Calculated properties

| compound | space group | case | theory | result |
|---|---|---|---|---|
| Ti-Ru-Ag-Al compound TiRuAgAl | I-4m2, no. 119 | (100) surface plane, 3.7 Å thin film | r2SCAN+rVV10 | calculated Eg 0.00 eV |
| rhodium zinc boride (Rh6Zn5B) | Immm, no. 71 | (001) surface plane, 12.2 Å thin film | r²SCAN | specific surface energy 1.74 J/m2 |